Compound, System, Functional, Remark, Quadrupole coupling C_Q of ¹⁷O [MHz]
InGaZnO₄ (amorphous), "O atom (bonded to 3 Ga; 2.72 Å from the defect) at an O vacancy (charge +2; the missing O was bonded to 1 In and 2 Ga; nearest metals In at 2.1 Å, Ga at 2.6 Å, Ga at 2.7 Å, Ga at 2.8 Å and Zn at 3.0 Å)", LAK on r2SCAN geometries, such values missed their lab check; a learned potential made the glass; includes a lasting rearrangement of the glass, 4.54